r2SCAN meta-GGA predicts that orthorhombic Al₂Pd₅Mg (No. 55) has an ε2 at 0.5 eV excluding the intraband (Drude) term of 59, an ε2 at 0.75 eV excluding the intraband (Drude) term of 70, an ε2 at 1 eV excluding the intraband (Drude) term of 57, an ε2 at 1.25 eV excluding the intraband (Drude) term of 43, an ε2 at 1.5 eV excluding the intraband (Drude) term of 34 and an ε2 at 2 eV excluding the intraband (Drude) term of 19.

r2SCAN meta-GGA predicts that tetragonal Sc₄Ca₂As₃O₂ (No. 139) has an ε2 at 0.5 eV excluding the intraband (Drude) term of 11, an ε2 at 0.75 eV excluding the intraband (Drude) term of 16, an ε2 at 1 eV excluding the intraband (Drude) term of 6.8, an ε2 at 1.25 eV excluding the intraband (Drude) term of 9.7, an ε2 at 1.5 eV excluding the intraband (Drude) term of 11 and an ε2 at 2 eV excluding the intraband (Drude) term of 3.4.

r2SCAN+rVV10 gives orthorhombic ZnTe₅ (No. 65) an ε2 at 0.5 eV excluding the intraband (Drude) term of 67, an ε2 at 0.75 eV excluding the intraband (Drude) term of 53, an ε2 at 1 eV excluding the intraband (Drude) term of 58, an ε2 at 1.25 eV excluding the intraband (Drude) term of 56, an ε2 at 1.5 eV excluding the intraband (Drude) term of 44 and an ε2 at 2 eV excluding the intraband (Drude) term of 15.

r2SCAN meta-GGA predicts that orthorhombic ZnAg₅Sc₆ (No. 71) has an ε2 at 0.5 eV excluding the intraband (Drude) term of 57, an ε2 at 0.75 eV excluding the intraband (Drude) term of 18, an ε2 at 1 eV excluding the intraband (Drude) term of 9.1, an ε2 at 1.25 eV excluding the intraband (Drude) term of 10, an ε2 at 1.5 eV excluding the intraband (Drude) term of 8.6 and an ε2 at 2 eV excluding the intraband (Drude) term of 7.0.

r2SCAN meta-GGA gives SrY2AgAu2In3 (Amm2) an ε2 at 0.5 eV excluding the intraband (Drude) term of 24, an ε2 at 0.75 eV excluding the intraband (Drude) term of 31, an ε2 at 1 eV excluding the intraband (Drude) term of 49, an ε2 at 1.25 eV excluding the intraband (Drude) term of 36, an ε2 at 1.5 eV excluding the intraband (Drude) term of 27 and an ε2 at 2 eV excluding the intraband (Drude) term of 19.

r2SCAN+rVV10 gives orthorhombic GaZr₂Te (No. 63) an ε2 at 0.5 eV excluding the intraband (Drude) term of 18, an ε2 at 0.75 eV excluding the intraband (Drude) term of 21, an ε2 at 1 eV excluding the intraband (Drude) term of 22, an ε2 at 1.25 eV excluding the intraband (Drude) term of 24, an ε2 at 1.5 eV excluding the intraband (Drude) term of 20 and an ε2 at 2 eV excluding the intraband (Drude) term of 13.

r2SCAN meta-GGA predicts that tetragonal In₄HfMg₃ (No. 139) has an ε2 at 0.5 eV excluding the intraband (Drude) term of 84, an ε2 at 0.75 eV excluding the intraband (Drude) term of 68, an ε2 at 1 eV excluding the intraband (Drude) term of 52, an ε2 at 1.25 eV excluding the intraband (Drude) term of 42, an ε2 at 1.5 eV excluding the intraband (Drude) term of 37 and an ε2 at 2 eV excluding the intraband (Drude) term of 32.

r2SCAN meta-GGA predicts that tetragonal RhAcPO (No. 129) has an ε2 at 0.5 eV excluding the intraband (Drude) term of 6.2, an ε2 at 0.75 eV excluding the intraband (Drude) term of 8.2, an ε2 at 1 eV excluding the intraband (Drude) term of 3.4, an ε2 at 1.25 eV excluding the intraband (Drude) term of 2.6, an ε2 at 1.5 eV excluding the intraband (Drude) term of 1.7 and an ε2 at 2 eV excluding the intraband (Drude) term of 5.5.

r2SCAN meta-GGA predicts that Y3PdCu2 (P4/mmm) has an ε2 at 3 eV excluding the intraband (Drude) term of 6.1 and an ε2 at 5 eV excluding the intraband (Drude) term of 8.9.

r2SCAN meta-GGA predicts that Mg2Ir4In2B (I4/mmm) has an ε2 at 0.5 eV excluding the intraband (Drude) term of 28, an ε2 at 0.75 eV excluding the intraband (Drude) term of 14, an ε2 at 1 eV excluding the intraband (Drude) term of 11, an ε2 at 1.25 eV excluding the intraband (Drude) term of 14, an ε2 at 1.5 eV excluding the intraband (Drude) term of 16 and an ε2 at 2 eV excluding the intraband (Drude) term of 16.

r2SCAN meta-GGA gives orthorhombic GaMo₂Ti₃ (No. 65) an ε2 at 0.5 eV excluding the intraband (Drude) term of 105, an ε2 at 0.75 eV excluding the intraband (Drude) term of 59, an ε2 at 1 eV excluding the intraband (Drude) term of 36, an ε2 at 1.25 eV excluding the intraband (Drude) term of 31, an ε2 at 1.5 eV excluding the intraband (Drude) term of 33 and an ε2 at 2 eV excluding the intraband (Drude) term of 30.

r2SCAN meta-GGA predicts that LaAg12 (I4/mmm) has an ε2 at 0.5 eV excluding the intraband (Drude) term of 133, an ε2 at 0.75 eV excluding the intraband (Drude) term of 96, an ε2 at 1 eV excluding the intraband (Drude) term of 55, an ε2 at 1.25 eV excluding the intraband (Drude) term of 30, an ε2 at 1.5 eV excluding the intraband (Drude) term of 18 and an ε2 at 2 eV excluding the intraband (Drude) term of 11.

r2SCAN meta-GGA gives orthorhombic In₄Sr₃ (No. 71) an ε2 at 0.5 eV excluding the intraband (Drude) term of 15, an ε2 at 0.75 eV excluding the intraband (Drude) term of 15, an ε2 at 1 eV excluding the intraband (Drude) term of 14, an ε2 at 1.25 eV excluding the intraband (Drude) term of 19, an ε2 at 1.5 eV excluding the intraband (Drude) term of 21 and an ε2 at 2 eV excluding the intraband (Drude) term of 19.

r2SCAN meta-GGA gives tetragonal Ru₅Hf₄Mg (No. 123) an ε2 at 0.5 eV excluding the intraband (Drude) term of 31, an ε2 at 0.75 eV excluding the intraband (Drude) term of 13, an ε2 at 1 eV excluding the intraband (Drude) term of 12, an ε2 at 1.25 eV excluding the intraband (Drude) term of 13, an ε2 at 1.5 eV excluding the intraband (Drude) term of 16 and an ε2 at 2 eV excluding the intraband (Drude) term of 20.

r2SCAN meta-GGA predicts that hexagonal AuBaGe (No. 194) has an ε2 at 3 eV excluding the intraband (Drude) term of 2.9 and an ε2 at 5 eV excluding the intraband (Drude) term of 6.4.

r2SCAN meta-GGA predicts that rhombohedral Au₂AgPtSc₄ (No. 166) has an ε2 at 3 eV excluding the intraband (Drude) term of 6.8 and an ε2 at 5 eV excluding the intraband (Drude) term of 9.4.